Simulation summary

When ReAlGe in I4mm is calculated with r2SCAN+rVV10 with the gap of HSE06, with independent particles, the extinction coefficient k of the film at 633 nm is 0.33 and the film refractive index at 633 nm is 4.66.

We ran r2SCAN with the gap of HSE06, with independent particles on monoclinic indium tantalate and found that its extinction coefficient k of the film at 633 nm is 0.00 and its film refractive index at 633 nm is 2.09.

When ordered Ba₀.₅Ca₀.₅TiO₃ in P4/mmm is calculated with r2SCAN with the gap of HSE06, with independent particles, the extinction coefficient k of the film at 633 nm is 0.00 and the film refractive index at 633 nm is 2.34.